First-principles data

compound, space group, case, functional, remark, result
amorphous In-Ga-O with In:Ga = 3:1, -, "In atom (bonded to 5 O; 2.90 Å from the defect) at interstitial H (charge +1; as a hydroxyl; nearest metals In at 2.6 Å, Ga at 2.6 Å, Ga at 2.7 Å, In at 2.9 Å and In at 2.9 Å)", r2SCAN, "not checked against measurements; a learned potential made the glass; without the cell's charged background, about 0.2 eV higher per unit of positive charge; with the core hole its sign may differ", "initial-state In 1s core-level binding energy shift relative to the In average in the defect-free film 0.11 eV; In 1s BE shift (initial state only, same atom, defective minus pristine) 0.14 eV"
gas-phase ligand exchange between SnH(CH3)3 and BH3 to form SnH2(CH3)2 and BH2CH3, -, -, PBE0-D3(BJ)//ωB97X-D3(BJ), not checked against measurements, activation enthalpy ΔH‡ at 298 K for the singlet pathway from isolated reactants 10.2 kJ/mol
"fluorinated bixbyite Y2O3(111), with 9.3 F per nm²", -, "etch step *YF3 + *O + HF(g) + H2O(g) → *YF3-F + *O-H + H2O(g) (HF splitting its H-F bond over YF3 and O, with H2O as the proton's relay), lateral cell size: 1.94 nm²", rev-vdW-DF2//r2SCAN+rVV10, "not checked against measurements; the surface has many forms, and lower ones may exist", "E_coads (both molecules before reaction, negative when bound) -1.42 eV; energy of the separated products relative to the separated reactants -0.14 eV; energy of the adsorbed products relative to the separated reactants -0.86 eV"
In/Cl co-substituted rutile TiO2 (1 Ti-site In and 1 O-site Cl per 16 f.u.), -, "lowest-energy configuration found, relaxed to zero stress, space group Cm, parent rutile axes with a ≤ b", LDA, "not checked against measurements; the rutile cell can't hold a distortion that may lower it; the cell is polar, so this may be a frozen ferroelectric's response; undoped rutile TiO2 comes out much too soft; includes local shifts around the defects", P_ionic from formal oxidation states 5.9 μC cm⁻²
β-Si3N4(0001) with 6.0 NH2/nm² and 6.0 NH/nm², -, "band of the antisymmetric N-C stretch of CH3 bonded to N (2 modes per cell) at the reacting site after the step N-H* + SiMe2(NMe2)2 → N-SiMe(NMe2)2* + CH4, slab model with a cell area of 1.5 nm²", rev-vdW-DF2, such values missed their lab check in r2SCAN+rVV10; the product may have lower forms, intensity-weighted mean harmonic frequency 1165 cm^-1
bare amorphous InGaZnO4, -, "one impact of a neutral 25 eV Ar atom, impinging along the normal, 0.1 Å off the middle of the widest gap between top atoms, lateral distances 1.13 Å to O sitting 1.8 Å below the top and 1.83 Å to Zn sitting 2.4 Å below the top, 0 K slab, depths referenced to the host's top atom (positive below, negative above)", r2SCAN molecular dynamics, "the total energy wasn't well conserved; one trajectory, not a mean; a learned potential made the glass", "E_kin,proj(t = 393.3 fs) 1.66 eV"
"one Cr atom on free-standing monolayer 1H-MoS2 with one S vacancy in the upper face, at 2% biaxial tension", -, where it lands from above, r2SCAN+rVV10, this method missed its lab check, out-of-plane position relative to the sheet centre plane 2.02 Å
neutral aqueous hydrolysis of Cd(OH)(H2O)2–SH (a cluster mimicking CdS) at the Cd–S bond, -, "3 extra explicit H2O, pure water, hydrolysis reaction", r2SCAN-D4/SMD//B3LYP-D4, "this method missed its lab check; the metal has fewer neighbors than in many solids, so may react far more easily than its film; the metal may hold too few waters; ωB97M-V's barriers on metals are below measured ones", "effective activation Gibbs energy at 25 °C (maximum rise above the lowest preceding minimum, reactants included) 62.2 kJ/mol; log10 of the Eyring rate constant per bond (s⁻¹) in pure water at 25 °C 1.9"
zinc-blende aluminum arsenide, #216, "substitutional chromium impurity at the aluminum site (Cr_Al), q = -1, S = 4/2, without phonon–carrier scattering, n_def = 1×10²⁰ cm⁻³", HSE06 (partly with r2SCAN force constants) + T-matrix and Boltzmann transport, "the same calculation in r2SCAN missed its lab check on dopants that give free carriers; leaves out scattering by the defect's spin or reorientation; from a small supercell, whose images affect the defect strongly; the force constants are rough", lattice thermal conductivity at 300 K with defect scattering from the mass difference only 80.1 W/(m·K)
periclase (magnesium oxide), -, "hydrogen in an interstitial position adjacent to a substitutional fluorine impurity at the oxygen site (H_i–F_O), charge +1, spin 1/2, about C3v symmetry, nucleus: F with 1 H at 1.98 Å and 3 Mg at 2.05 Å, part of the defect, 1.98 Å from the atom with the most spin", r2SCAN on HSE06 geometries, this charge is never the stable one, atomic spin population (Voronoi partitioning) 0.049 electrons
amorphous InGaZnO_x (In/Ga/Zn molar ratio 3/2/1), -, "O atom (bonded to 1 In, 1 Ga and 2 Zn; 2.22 Å from the defect) at an O vacancy (charge +2; the missing O was bonded to 1 In and 2 Ga; nearest metals Ga at 1.9 Å, Ga at 2.1 Å, In at 2.1 Å, In at 3.3 Å and Ga at 3.5 Å)", r2SCAN, "not checked against measurements; a learned potential made the glass; includes a lasting rearrangement of the glass; without the cell's charged background, about 0.2 eV higher per unit of positive charge; with the core hole its sign may differ", "initial-state O 1s core-level binding energy shift relative to the O average in the defect-free film 0.04 eV; O 1s BE shift (initial state only, same atom, defective minus pristine) 0.72 eV"
hafnium nitride, #225, "freestanding [110]-oriented nanowire, 0.6 nm in diameter,, 8 atoms/cell, cell formula Hf4N4, 300 K, I ∥ wire axis", r2SCAN, "not checked against measurements; magnetic here, unlike the bulk, perhaps spuriously; another spin state competes", conductance in the ballistic limit (Fermi energy shifted by -0.2 eV) 1.48 G₀; conductance in the ballistic limit (Fermi energy shifted by -0.1 eV) 1.31 G₀; conductance in the ballistic limit (Fermi energy shifted by +0.1 eV) 1.35 G₀; conductance in the ballistic limit (Fermi energy shifted by +0.2 eV) 1.97 G₀